{"formula": "ordered PbSn2Te0.5Se2.5", "sg": "#5", "xc": "LDA", "remark": "doubtful: it includes the strain energy of another functional's geometry", "mixing energy relative to PbSn2Te3 and PbSn2Se3 in the Immm structure [meV per atom]": 11.41}